AM05 predicts that ordered OsRuGe0.5Sn1.5 (#1) has an energy of mixing ΔE_mix (reference states: Ru4GeSn3 and Os4GeSn3, both in space group R3) of -7.495 meV atom⁻¹.